{"compound": "HfTi4N6(001) slab", "space_group": "No. 63", "method": "r²SCAN", "specific surface energy [J/m^2]": 1.81}
{"compound": "Ag2SeCl6", "space_group": "R-3", "method": "HSE06", "calculated minimum direct band gap [eV]": 3.35}
{"compound": "Li3Ni2Al4", "space_group": "P-3m1", "method": "r²SCAN", "heat of formation [eV atom⁻¹]": -0.41}
{"compound": "ThPdGa5", "space_group": "P4/mmm", "method": "r²SCAN", "magnetic moment [μ_B/atom]": 0.00}
{"compound": "ScGe3", "space_group": "No. 63", "method": "r²SCAN", "particle elongation (Gibbs–Wulff construction)": 1.07, "flatness of the equilibrium crystal shape": 1.04, "relative area of the most exposed facet family in the Wulff construction [%]": 30, "average surface energy γ_avg of the Wulff particle [J/m^2]": 0.992, "formation energy E_f of 5 nm NPs [eV atom⁻¹]": -0.241, "sphericity of the Wulff shape": 0.96}
{"compound": "Mg5Ag3", "space_group": "No. 140", "method": "PBEsol", "heat of formation [eV atom⁻¹]": -0.19}
{"compound": "PbCuPdSe3", "space_group": "No. 19", "method": "r²SCAN", "magnetic moment [μ_B/atom]": 0.00}
{"compound": "MoRu3", "space_group": "No. 194", "system": "dilute Sn solute", "method": "r²SCAN", "solution energy of Sn [eV]": 0.02, "E_sol(Sn) at the solubility limit [eV]": 0.22, "volume change per Sn solute atom [Å³]": 6.0}